At the r²SCAN+rVV10 level, the reaction H(g) → H(surface) on Al(111) slab, initially bare, with H surface coverage of 10.9 atoms per square nanometre (0.83 nm² slab cell) (remark: this method missed its lab check; a rebuilt layer, which a real surface needn't reach) shows a coverage-averaged reaction energy, 0 → this coverage of -2.26 eV. At the RPBE//r²SCAN+rVV10 level, the reaction 1/2 H2(g) → H(surface) on H adsorbed on clean AlN(10-10), coverage 19.4 nm⁻² (0.93 nm² slab cell) (remark: not checked against measurements; a rebuilt layer, which a real surface needn't reach) shows a coverage-averaged reaction energy, 0 → this coverage of -0.27 eV and an interval-averaged reaction energy (coverage from 13.0/nm² to the current coverage) of 0.56 eV. According to RPBE//r²SCAN+rVV10, the reaction 1/2 Cl2(g) → Cl(surface) on Ag(111) slab, initially bare, with Cl surface coverage of 4.6 atoms per square nanometre (0.86 nm² slab cell) (remark: r2SCAN+rVV10 missed its lab check) has a coverage-averaged reaction energy, 0 → this coverage of -1.25 eV and an interval-averaged reaction energy (coverage from 3.5/nm² to the current coverage) of -1.25 eV. At the r²SCAN+rVV10 level, the reaction H(g) → H(surface) on initially bare Pt(111), after adsorbing 30.0 H per nm² (0.80 nm² cell) (remark: this method missed its lab check; a rebuilt layer, which a real surface needn't reach; r2SCAN+rVV10's magnetism here may be an artefact) shows a coverage-averaged reaction energy, 0 → this coverage of -2.61 eV. According to rev-vdW-DF2//r²SCAN+rVV10, the reaction HF(g) → HF(surface, split or whole) on HF-adsorbed GaN(10-10) (surface density 6.1 HF nm⁻², no preadsorbed species) (0.99 nm² slab cell) (remark: not checked against measurements) has a coverage-averaged reaction energy, 0 → this coverage of -2.57 eV and an interval-averaged reaction energy (coverage from 4.1/nm² to the current coverage) of -2.39 eV. At the rev-vdW-DF2//r²SCAN+rVV10 level, the reaction HCl(g) → HCl(surface, split or whole) on originally adsorbate-free (111) facet of bixbyite In2O3 after an uptake of 6.8 HCl per nm² (1.78 nm² slab cell) (remark: not checked against measurements; a rebuilt layer, which a real surface needn't reach) shows a coverage-averaged reaction energy, 0 → this coverage of -1.42 eV and an interval-averaged reaction energy (coverage from 5.1/nm² to the current coverage) of -1.02 eV. At the RPBE//r²SCAN+rVV10 level, the reaction O(surface) + 2 HF(g) → 2 F(surface) + H2O(g) on alpha-cristobalite SiO2(101) initially bearing 4.9 × 10¹⁴ F/cm², with one O replaced by 2 F at each of 1.2 × 10¹⁴ sites/cm² (1.63 nm² slab cell) (remark: not checked against measurements) shows a coverage-averaged reaction energy, 0 → this coverage of -0.67 eV and an interval-averaged reaction energy (coverage from 0.6/nm² to the current coverage) of -0.71 eV. According to rev-vdW-DF2//r²SCAN+rVV10, the reaction 1/2 O2(g) → O(surface) on O adsorbed on clean TiN(100), coverage 8.4 nm⁻² (0.71 nm² slab cell) (remark: not checked against measurements; a rebuilt layer, which a real surface needn't reach; the slab may be too thin) has a coverage-averaged reaction energy, 0 → this coverage of -3.13 eV and an interval-averaged reaction energy (coverage from 5.6/nm² to the current coverage) of -3.15 eV. At the HSE06//r²SCAN+rVV10 level, the reaction OH(surface) + HF(g) → F(surface) + H2O(g) on OH-covered m-HfO2(001) with 7.6 nm⁻² bridge-bonded OH, after one-for-one F-for-OH exchange of 7.6 OH nm⁻² (1.05 nm² slab cell) (remark: not checked against measurements) shows a coverage-averaged reaction energy, 0 → this coverage of -0.40 eV and an interval-averaged reaction energy (coverage from 5.7/nm² to the current coverage) of -0.39 eV. At the r²SCAN+rVV10 level, the reaction 1/2 F2(g) → F(surface) on initially bare Ge(100), with buckled dimers (p(2×2)), after adsorbing 7.8 F per nm² (1.28 nm² cell) (remark: this method missed its lab check on metals; a rebuilt layer, which a real surface needn't reach) shows a coverage-averaged reaction energy, 0 → this coverage of -3.69 eV and an interval-averaged reaction energy (coverage from 6.2/nm² to the current coverage) of -3.47 eV. At the RPBE//r²SCAN+rVV10 level, the reaction O(surface) + F2(g) → 2 F(surface) + 1/2 O2(g) on initially clean amorphous Al2O3 with 0.9 O atoms per nm² each replaced by 2 F (1.11 nm² slab cell) (remark: not checked against measurements; a rebuilt layer, which a real surface needn't reach; one patch of a glass that a learned potential made; the slab may be too thin) shows a coverage-averaged reaction energy, 0 → this coverage of -5.44 eV. According to HSE06//r²SCAN+rVV10, the reaction O(surface) + 2 HF(g) → 2 F(surface) + H2O(g) on fluorinated MgO(111) with 13.1 bridging F atoms per nm², in which 2.2 O atoms per nm² are then each replaced by 2 F (0.92 nm² slab cell) (remark: not checked against measurements; a rebuilt layer, which a real surface needn't reach) has a coverage-averaged reaction energy, 0 → this coverage of -0.84 eV and an interval-averaged reaction energy (coverage from 1.1/nm² to the current coverage) of -1.50 eV. At the r²SCAN+rVV10 level, the reaction S(g) → S(surface) on Ru(0001) slab, initially bare, with S surface coverage of 1.3 atoms per square nanometre (0.76 nm² slab cell) (remark: this method missed its lab check) shows a coverage-averaged reaction energy, 0 → this coverage of -6.14 eV. According to r²SCAN+rVV10, the reaction 1/2 Cl2(g) → Cl(surface) on initially bare W(110), after adsorbing 10.6 Cl per nm² (0.85 nm² cell) (remark: this method missed its lab check) has a coverage-averaged reaction energy, 0 → this coverage of -2.65 eV and an interval-averaged reaction energy (coverage from 7.1/nm² to the current coverage) of -2.09 eV. According to r²SCAN+rVV10, the reaction NH2(surface) + 1/2 F2(g) → F(surface) + 1/2 N2(g) + H2(g) on β-Si3N4(0001) carrying NH2 at 6.0 per nm² and NH at 6.0 per nm², with 2.0 NH2 per nm² converted to F (1.50 nm² slab cell) (remark: not checked against measurements) has a coverage-averaged reaction energy, 0 → this coverage of -2.90 eV. At the rev-vdW-DF2//r²SCAN+rVV10 level, the reaction HF(g) → F(surface) + 1/2 H2(g) on Mo(110) slab, initially bare, with F surface coverage of 1.2 atoms per square nanometre (0.84 nm² slab cell) (remark: r2SCAN+rVV10 missed its lab check) shows a coverage-averaged reaction energy, 0 → this coverage of -1.30 eV. At the HSE06//r²SCAN+rVV10 level, the reaction HF(g) → HF(surface, split or whole) on previously adsorbate-free (110) face of rutile-structure TiO2 loaded with 3.5 HF per square nanometer (1.15 nm² slab cell) (remark: not checked against measurements; a rebuilt layer, which a real surface needn't reach; sensitive to the slab's thickness) shows a coverage-averaged reaction energy, 0 → this coverage of -1.33 eV and an interval-averaged reaction energy (coverage from 2.6/nm² to the current coverage) of -1.22 eV. At the rev-vdW-DF2//r²SCAN+rVV10 level, the reaction N(g) → N(surface) on N adsorbed on clean NiAl(110), coverage 1.1 nm⁻² (0.92 nm² slab cell) (remark: r2SCAN+rVV10 missed its lab check) shows a coverage-averaged reaction energy, 0 → this coverage of -5.52 eV. At the r²SCAN+rVV10 level, the reaction Cl(g) → Cl(surface) on Pd(110) slab, initially bare, with Cl surface coverage of 14.0 atoms per square nanometre (0.86 nm² slab cell) (remark: this method missed its lab check; a rebuilt layer, which a real surface needn't reach; its electronic state is in doubt; r2SCAN+rVV10's magnetism here may be an artefact) shows a coverage-averaged reaction energy, 0 → this coverage of -2.79 eV. According to RPBE//r²SCAN+rVV10, the reaction HCl(g) → HCl(surface, split or whole) on Si0.5Ge0.5(100)-(2×1) with one H per dimer atom, at an adsorbed HCl amount of 1.6 nm⁻² (1.23 nm² slab cell) (remark: r2SCAN+rVV10 missed its lab check on metals; a rebuilt layer, which a real surface needn't reach; one random arrangement of the alloy) has a coverage-averaged reaction energy, 0 → this coverage of -0.44 eV and an interval-averaged reaction energy (coverage from 0.8/nm² to the current coverage) of -0.39 eV. At the HSE06//r²SCAN+rVV10 level, the reaction H(surface) + HF(g) → F(surface) + H2(g) on H-terminated Si(100)-(2×1), one H per dimer atom, after substituting F for 0.8 H per nm² (1.18 nm² slab cell) (remark: r2SCAN+rVV10 missed its lab check on metals) shows a coverage-averaged reaction energy, 0 → this coverage of -0.83 eV. According to RPBE//r²SCAN+rVV10, the reaction Br(g) → Br(surface) on Ir(111) slab, initially bare, with Br surface coverage of 3.9 atoms per square nanometre (0.76 nm² slab cell) (remark: r2SCAN+rVV10 missed its lab check) has a coverage-averaged reaction energy, 0 → this coverage of -2.27 eV. According to rev-vdW-DF2//r²SCAN+rVV10, the reaction 1/2 Cl2(g) → Cl(surface) on 2D MoS2 (one monolayer thick) after uptake of 11.5 Cl atoms per nm² (1.40 nm² slab cell) (remark: not checked against measurements; a rebuilt layer, which a real surface needn't reach) has a coverage-averaged reaction energy, 0 → this coverage of 0.01 eV and an interval-averaged reaction energy (coverage from 8.6/nm² to the current coverage) of -0.21 eV. According to r²SCAN+rVV10, the reaction O(surface) + F2(g) → 2 F(surface) + 1/2 O2(g) on fluorinated rutile SnO2(110) (4.7 terminal F/nm², 4.7 bridging F/nm²) after replacement of 0.8 O/nm² with 2 F each (1.29 nm² slab cell) (remark: not checked against measurements; a rebuilt layer, which a real surface needn't reach; sensitive to the slab's thickness) has a coverage-averaged reaction energy, 0 → this coverage of -2.98 eV. According to HSE06//r²SCAN+rVV10, the reaction OH(surface) + HCl(g) → Cl(surface) + H2O(g) on hydroxyl-terminated cubic bixbyite Y2O3(111) carrying 3.1 bridging OH groups per nm², after 0.5 OH groups per nm² were each replaced by one Cl (1.94 nm² slab cell) (remark: not checked against measurements) has a coverage-averaged reaction energy, 0 → this coverage of -1.10 eV. At the RPBE//r²SCAN+rVV10 level, the reaction 1/2 H2(g) → H(surface) on initially bare InP(110), after adsorbing 10.9 H per nm² (1.47 nm² cell) (remark: r2SCAN+rVV10 missed its lab check on metals; a rebuilt layer, which a real surface needn't reach) shows a coverage-averaged reaction energy, 0 → this coverage of 0.03 eV and an interval-averaged reaction energy (coverage from 8.2/nm² to the current coverage) of 0.37 eV. According to rev-vdW-DF2//r²SCAN+rVV10, the reaction HCl(g) → HCl(surface, split or whole) on initially clean m-ZrO2(-111) with an adsorbed HCl density of 1.5 × 10¹⁴ cm⁻² (1.33 nm² slab cell) (remark: not checked against measurements) has a coverage-averaged reaction energy, 0 → this coverage of -1.86 eV and an interval-averaged reaction energy (coverage from 0.8/nm² to the current coverage) of -1.85 eV. At the rev-vdW-DF2//r²SCAN+rVV10 level, the reaction Cl(g) → Cl(surface) on Cu(111) slab, initially bare, with Cl surface coverage of 1.5 atoms per square nanometre (0.66 nm² slab cell) (remark: r2SCAN+rVV10 missed its lab check) shows a coverage-averaged reaction energy, 0 → this coverage of -3.33 eV. According to rev-vdW-DF2//r²SCAN+rVV10, the reaction 1/2 I2(g) → I(surface) on initially bare RuAl(110), after adsorbing 1.0 I per nm² (1.00 nm² cell) (remark: r2SCAN+rVV10 missed its lab check; its electronic state is in doubt; r2SCAN+rVV10's magnetism here may be an artefact) has a coverage-averaged reaction energy, 0 → this coverage of -2.13 eV. According to RPBE//r²SCAN+rVV10, the reaction H2S(g) → S(surface) + H2(g) on Ni(100) slab, initially bare, with S surface coverage of 12.5 atoms per square nanometre (0.96 nm² slab cell) (remark: r2SCAN+rVV10 missed its lab check; a rebuilt layer, which a real surface needn't reach; its electronic state is in doubt; this coverage is unstable against its neighbours, or a lower structure was missed) has a coverage-averaged reaction energy, 0 → this coverage of -1.05 eV. According to r²SCAN+rVV10, the reaction HBr(g) → Br(surface) + 1/2 H2(g) on Au(100) slab, initially bare, with Br surface coverage of 11.9 atoms per square nanometre (1.34 nm² slab cell) (remark: this method missed its lab check; a rebuilt layer, which a real surface needn't reach) has a coverage-averaged reaction energy, 0 → this coverage of -0.39 eV. According to HSE06//r²SCAN+rVV10, the reaction O(surface) + Br2(g) → 2 Br(surface) + 1/2 O2(g) on initially clean amorphous InGaZnO4 with 1.7 O atoms per nm² each replaced by 2 Br (1.16 nm² slab cell) (remark: not checked against measurements; one patch of a glass that a learned potential made) has a coverage-averaged reaction energy, 0 → this coverage of -1.39 eV.